HSE06 hybrid DFT predicts that tetragonal Nb-V-Mn compound Nb2VMn3 (space group No. 123) has an elastic constant C33 of 499.8 GPa, an elastic constant C44 of 102.5 GPa, a Poisson's ratio (Hill) of 0.269, a longitudinal sound speed in the polycrystalline material of 7.070 km s⁻¹, a vt (polycrystal) of 3.974 km s⁻¹ and a Debye temperature from elastic constants of 556.1 K.

rVV10 gives trigonal InAl3P3Sb (space group No. 156) an elastic constant C33 of 139.2 GPa, an elastic constant C44 of 28.16 GPa, a Poisson's ratio (Hill) of 0.268, a calculated Vickers hardness (empirical relation) of 5.330 GPa, a longitudinal sound speed in the polycrystalline material of 5.668 km s⁻¹ and a vt (polycrystal) of 3.191 km s⁻¹.

vdW-DF3-opt1 predicts that trigonal yttrium hafnium niobium oxide YHfNbO6 (space group No. 163) has an elastic constant C33 of 168.3 GPa, an elastic constant C44 of 81.42 GPa, a Poisson's ratio (Hill) of 0.296, a longitudinal sound speed in the polycrystalline material of 6.332 km s⁻¹, a vt (polycrystal) of 3.407 km s⁻¹ and a Debye temperature from elastic constants of 481.4 K.

r2SCAN meta-GGA predicts that InGaS2 (space group I4/mcm) has an elastic constant C33 of 118.0 GPa, an elastic constant C44 of 26.70 GPa, a Poisson's ratio (Hill) of 0.223, a longitudinal sound speed in the polycrystalline material of 4.089 km s⁻¹, a vt (polycrystal) of 2.442 km s⁻¹ and a Debye temperature from elastic constants of 283.0 K.

DFT (PBEsol) predicts that tetragonal Ti-Mo-Ru compound TiMo2Ru (space group No. 139) has an elastic constant C33 of 439.0 GPa, an elastic constant C44 of 92.51 GPa, a Poisson's ratio (Hill) of 0.311, a longitudinal sound speed in the polycrystalline material of 6.424 km s⁻¹, a vt (polycrystal) of 3.364 km s⁻¹ and a Debye temperature from elastic constants of 456.4 K.

DFT (PBEsol) predicts that rhombohedral Ca2BiSbO6 (space group No. 148) has an elastic constant C33 of 169.2 GPa, an elastic constant C44 of 58.41 GPa, a Poisson's ratio (Hill) of 0.294, a longitudinal sound speed in the polycrystalline material of 5.854 km s⁻¹, a vt (polycrystal) of 3.162 km s⁻¹ and a Debye temperature from elastic constants of 435.5 K.

DFT (PBEsol) gives Sc2Rh3Ge (space group R-3m) an elastic constant C33 of 312.0 GPa, an elastic constant C44 of 46.71 GPa, a directionally averaged bare plasma frequency of 4.340 eV, an ωp (basal plane) of 3.159 eV, an unscreened plasma frequency along c of 6.045 eV and a product of resistivity and electron mean free path, averaged over directions of 11.16 10⁻¹⁶ Ω m².

DFT (PBEsol) gives hexagonal potassium gold bromide KAuBr2 (space group No. 194) an elastic constant C33 of 21.02 GPa, an elastic constant C44 of 0.47 GPa and a Poisson's ratio (Hill) of 0.434.

HSE06 hybrid DFT gives trigonal Ni-Cu-Ga compound Ni2CuGa3 (space group No. 164) an elastic constant C33 of 255.0 GPa, an elastic constant C44 of 39.51 GPa, a Poisson's ratio (Hill) of 0.363, a longitudinal sound speed in the polycrystalline material of 4.925 km s⁻¹, a vt (polycrystal) of 2.282 km s⁻¹ and a Debye temperature from elastic constants of 330.4 K.

DFT (PBEsol) gives Ti4Ru3Al (space group P4/mmm) an elastic constant C33 of 236.7 GPa, an elastic constant C44 of 90.95 GPa, a Poisson's ratio (Hill) of 0.300, a longitudinal sound speed in the polycrystalline material of 6.431 km s⁻¹, a vt (polycrystal) of 3.435 km s⁻¹ and a Debye temperature from elastic constants of 468.6 K.

DFT (PBEsol) gives tetragonal KRbCa2AsSb (space group No. 99) an elastic constant C33 of 33.96 GPa, an elastic constant C44 of 5.56 GPa, a Poisson's ratio (Hill) of 0.298, a longitudinal sound speed in the polycrystalline material of 3.338 km s⁻¹, a vt (polycrystal) of 1.791 km s⁻¹ and a Debye temperature from elastic constants of 180.2 K.

HSE06 hybrid DFT gives hexagonal Ti-Nb-Al compound TiNbAl (space group No. 194) an elastic constant C33 of 297.9 GPa, an elastic constant C44 of 75.42 GPa, a Poisson's ratio (Hill) of 0.255, a longitudinal sound speed in the polycrystalline material of 6.930 km s⁻¹, a vt (polycrystal) of 3.973 km s⁻¹ and a Debye temperature from elastic constants of 515.8 K.